DFT results

compound	symmetry	system	theory	remark	result
(11-20)-oriented Cd₄MgTe₅ surface	R3m	film 4.6 angstroms in thickness	hybrid DFT (HSE06)	-	theoretical VBM–CBM gap 2.90 eV
CaMo2O4	Cmcm	neutral Ca vacancy, 42-atom cell	DFT (r2SCAN)	-	average outward displacement of the defect's nearest neighbors 0.056 Å; maximum displacement of a host atom from its unrelaxed position 0.445 Å
AlGa₂In₃N₆	R3	Cd dopant on a Ga site (site 1 of 2), on 1 of 4 sublattice sites	PBEsol+D3(BJ)	doubtful	total spin moment per cell 0.279 μ_B; highest spin magnetic moment among all atomic sites 0.033 μ_B
SnPd₂Ca	Pna2₁	-	DFT-PBEsol	-	theoretical VBM–CBM gap 0.00 eV
KGeVCl₆	P312	neutral Cl self-interstitial, supercell size: 27 atoms	r²SCANh	-	theoretical maximum bandgap in the neighbourhood of the Fermi energy 0.949 eV; theoretical highest occupied to lowest unoccupied eigenvalue gap 0.886 eV; total spin moment per cell 5 μ_B; highest spin magnetic moment among all atomic sites 1.746 μ_B
Mo₂Hf₂C₃	P-1	neutral vacant C site (next to 4 Hf and 2 Mo), supercell size: 35 atoms	HSEsol	-	electronic DOS in a window of about ±0.4 eV centered on the Fermi energy 0.321 states/eV per atom
Al₃Rh	P4₂/mnm	neutral vacant Rh site, supercell of 32 atoms, under rhodium-rich conditions	DFT (LDA)	doubtful: it includes the strain energy of another functional's geometry	defect formation enthalpy ΔH_f 3.03 eV
IrLiF₆	R-3	Ca dopant on a Li site, on 1 of 4 sublattice sites	AM05	-	electronic DOS in a window of about ±0.4 eV centered on the Fermi energy 0.664 states/eV per atom; spin polarization around the Fermi energy -47.00 %; total spin moment per cell 5.129 μ_B; highest spin magnetic moment among all atomic sites 1.064 μ_B
Y₂GeO₅ (yttrium oxyorthogermanate)	C2/c	Co dopant on a Ge site, on 1 of 4 sublattice sites	DFT-PBEsol	-	ΔE_sub 3.79 eV
RhRu	P-3m1	-	DFT-PBEsol	-	heat of formation -0.01 eV atom⁻¹
(11-20)-oriented LiGeBiTe₃ surface	P3m1	film 8.5 angstroms in thickness	DFT (LDA)	-	VBM depth below vacuum 4.82 eV
Ir₂As₂TeSe	P2₁	-	SCAN0	-	strong-absorption onset (α = 10 μm⁻¹) 3.346 eV; reflectivity at 589 nm 33.75 %; refractive index n (λ = 589 nm) 3.772; 589 nm extinction coefficient 0.000; refractive index n (λ = 193 nm) 2.730; 193 nm extinction coefficient 3.075
Mn3Co	-	(0001) film, about 8 Å thick, with Ni for the outermost Co	DFT (r2SCAN)	-	vacuum work function 5.13 eV
Se₂S	P2₁	Sb dopant on a Se site (site 2 of 2), on 1 of 24 sublattice sites	mBEEF	doubtful: it includes the strain energy of another functional's geometry	ΔE_sub 0.42 eV
Sn₄AuSb₂	C2/m	-	DFT (r2SCAN)	-	atomic volume 29.3 Å3/atom
Al₃Cu₂NiHf₂Sc	Amm2	neutral vacant Cu site, supercell size: 36 atoms	DFT-PBEsol	-	electronic DOS in a window of about ±0.4 eV centered on the Fermi energy 0.618 states/eV per atom
(010)-oriented Al₄CuPdCa₂ surface	Amm2	film 8.3 angstroms in thickness	HISS	-	electronic DOS in a window of about ±0.2 eV centered on the Fermi energy 0.447 states/eV per atom
W5Ag	Cmmm	-	SevenNet-l3i5 (machine-learned potential)	-	heat of formation 0.40 eV atom⁻¹
Al₂AgAu₂La	P-3m1	-	DFT-PBEsol	without LO-TO splitting	maximum zone-center phonon frequency (no LO-TO splitting) 271 cm-1
(010)-oriented Ag₃Au₄ surface	Immm	film 10.2 angstroms in thickness	hybrid DFT (HSE06)	-	theoretical VBM–CBM gap 0.00 eV
CoNi4	C2/m	-	vdW-DF2	-	atomic volume 11.7 Å3/atom
(101)-oriented Au₃Ca₂Sr surface	P4/mmm	film 13.8 angstroms in thickness	DFT (r2SCAN)	-	surface formation energy 0.84 J/m^2
ZnBeS₂	Pna2₁	Al dopant on a Zn site, on 1 of 8 sublattice sites	DFT-PBEsol	-	ΔE_sub 1.58 eV
RuPd5GeSi2	Amm2	-	DFT (r2SCAN)	-	atomic volume 14.5 Å3/atom
Ge₂Si₃	I-4m2	neutral vacant Ge site (next to 2 Ge and 2 Si), supercell size: 50 atoms	DFT (r2SCAN)	-	average outward displacement of the defect's nearest neighbors -0.304 Å; maximum displacement of a host atom from its unrelaxed position 0.442 Å
Zn₄PdSc	F-43m	neutral vacant Pd site, supercell size: 24 atoms	HSEsol+SOC	-	electronic DOS in a window of about ±0.4 eV centered on the Fermi energy 0.412 states/eV per atom
AlMnTlF₆	P312	neutral H interstitial defect, supercell size: 27 atoms	DD-r²SCANH	-	theoretical highest occupied to lowest unoccupied eigenvalue gap 6.306 eV; total spin moment per cell 14 μ_B; highest spin magnetic moment among all atomic sites 4.693 μ_B
Al3AsSb2	I-4m2	neutral As vacancy, 54-atom cell, from the pure elements	DFT-PBEsol	doubtful	defect formation enthalpy ΔH_f 3.53 eV
(001)-oriented MoRh₂O₆ surface	P4₂/mnm	film 4.5 angstroms in thickness	DFT-PBEsol	-	vacuum work function 4.94 eV
NiPtTi₆Si₈	Pm	-	OFR2	-	electronic DOS in a window of about ±0.4 eV centered on the Fermi energy 0.594 states/eV per atom
BSe (boron monoselenide)	R-3m	atomically thin sheet, 1 ML	HSE12	-	VBM depth below vacuum 6.51 eV
(0001)-oriented Sn₃AgAu₃ surface	R-3	film 11.5 angstroms in thickness	hybrid DFT (HSE06)	-	theoretical VBM–CBM gap 0.00 eV